With DFT-PBEsol, we obtain for the band of the O-H stretch of weakly hydrogen-bonded OH bonded to Si (the higher in wavenumber of 2 such; 2 modes per cell) at the reacting site before the step Hf-O-H* + HfCl4 → Hf-O-HfCl3* + HCl (earlier: HfCl4 binds at O-H and loses Cl as HCl, then H2O replaces the grafted group's Cl with OH, releasing HCl (three times)) on Q³ α-cristobalite SiO2(101) surface (4.9 SiOH nm⁻²) (1.6 nm² per periodic cell) (remark: not checked against measurements) an infrared band strength per cell for out-of-plane polarisation of 13 km/mol.